| compound | space group | theory | remark | energy relative to the I4/m order [meV/atom] |
|---|---|---|---|---|
| SnHfSr$_2$O$_6$ | P4/mbm | rSCAN | doubtful: it includes the strain energy of another functional's geometry | 7.646 |
| TiZrSr$_2$O$_6$ | P4/mcc | GGA-PBE | - | 12.69 |
| SnTiSr$_2$O$_6$ | P4/mcc | revPBE | doubtful: it includes the strain energy of another functional's geometry | 7.423 |
| Sr2ZrSnO6 | P4/mcc | GGA-PBE | - | 7.245 |
| TiHfSr$_2$O$_6$ | P4/mcc | HSEsol | doubtful: it includes the strain energy of another functional's geometry | 11.07 |
| HfZrSr$_2$O$_6$ | P4/mcc | GGA-PBEsol | - | 0.407 |